Calculated properties

Hg$_2$PdCu$_3$ (#164) by r²SCAN => lowest optical phonon at the zone centre (negative if imaginary) 53.97 cm⁻¹
CaInAlGe$_2$ (#156), in the SrInAlGe$_2$ lattice by MACE-MPA-0 (machine-learned potential) => lowest optical phonon at the zone centre (negative if imaginary) 56.23 cm⁻¹
Ag5BiF8 (C2/m) by r²SCAN => lowest optical phonon at the zone centre (negative if imaginary) -44.50 cm⁻¹, mean electronic relative permittivity 3.316, long-wavelength refractive index (mean over directions) 1.821
In$_2$Al$_4$P$_3$As$_3$ (#156) by GGA-PBEsol => lowest optical phonon at the zone centre (negative if imaginary) 34.65 cm⁻¹
Zn$_2$CdHgS$_3$Se (#38), +2.25% (100) biaxial strain by Stillinger-Weber (force field) => lowest optical phonon at the zone centre (negative if imaginary) 62.99 cm⁻¹
rock-salt ScSe (#225), +2% (001) biaxial strain by MACE-MPA-0 (machine-learned potential) => lowest optical phonon at the zone centre (negative if imaginary) 163.7 cm⁻¹
KGaPo$_2$ (#140) by GGA-PBEsol => lowest optical phonon at the zone centre (negative if imaginary) 39.55 cm⁻¹
CdSiCl6 (R-3) by SG4 => lowest optical phonon at the zone centre (negative if imaginary) 65.94 cm⁻¹, mean electronic relative permittivity 4.027, long-wavelength refractive index (mean over directions) 2.007, birefringence (extraordinary less ordinary index) 0.064
Zr4AgCu (I422) by EAM (force field) => lowest optical phonon at the zone centre (negative if imaginary) 70.67 cm⁻¹
Cs$_2$ScGaTe$_4$ (#5) by r²SCAN => lowest optical phonon at the zone centre (negative if imaginary) 24.90 cm⁻¹, mean electronic relative permittivity 4.570, long-wavelength refractive index (mean over directions) 2.138
Ti$_3$Fe$_2$Zn (#123), under 2.5 GPa pressure by GGA-PBEsol => lowest optical phonon at the zone centre (negative if imaginary) 94.03 cm⁻¹
HfZrNiS$_4$ (#8), +1% (001) biaxial strain by PET-OMat-S+D3(BJ) (machine-learned potential) => lowest optical phonon at the zone centre (negative if imaginary) 96.10 cm⁻¹